Compound & Space group & System & Functional & Remark & Result \\
\hline
C14H4S12 & P-1 & -2% isotropic strain within the (001) plane & rVV10 & doubtful & harmonic average of the effective mass of holes over crystal directions 1.372 m₀ \\
Zn4MgSe4Te & Imm2 & -3.6% isotropic strain within the (001) plane & r2SCAN meta-GGA & doubtful & harmonic average of the effective mass of holes over crystal directions 0.493 m₀ \\
H8NC3Cl & P21/c & -1.2% uniaxial strain along [010] & r2SCAN meta-GGA & - & harmonic average of the effective mass of holes over crystal directions 3.474 m₀ \\
K2HgCl4 & C2/m & - & DFT (PBEsol) & doubtful & harmonic average of the effective mass of holes over crystal directions 1.458 m₀ \\
C14H24Sn2 & C2/m & - & MVS & doubtful & harmonic average of the effective mass of holes over crystal directions 9.040 m₀ \\
cubic spinel Ga2ZnO4 & - & under uniaxial strain of +0.8% in the [001] direction & DFT (PBEsol) & doubtful & harmonic average of the effective mass of holes over crystal directions 1.617 m₀ \\
SrBa3Ge2O6 & P-3m1 & -1% isotropic strain within the (10-10) plane & r2SCAN meta-GGA & - & harmonic average of the effective mass of holes over crystal directions 1.100 m₀; strain energy 1.166 meV atom⁻¹; ⟨σ_∥⟩ (tension positive) -0.989 GPa \\
B2Al4As5P & P3m1 & - & r²SCAN+D3(BJ) & - & harmonic average of the effective mass of holes over crystal directions 0.280 m₀ \\
NbK3Se2Te2 & Fmm2 & - & r²SCAN+rVV10+SOC & - & harmonic average of the effective mass of holes over crystal directions 0.792 m₀ \\
TlAlF6 & R-3 & - & SCAN & - & harmonic average of the effective mass of holes over crystal directions 2.708 m₀ \\
Zr3TiO8 (zirconium titanium oxide) & I-42m & +0.8% isotropic strain within the (001) plane & r2SCAN meta-GGA & doubtful & harmonic average of the effective mass of holes over crystal directions 1.741 m₀ \\
HP1-SiS2 & P2_1/c & - & r²SCAN+rVV10 & - & harmonic average of the effective mass of holes over crystal directions 1.638 m₀ \\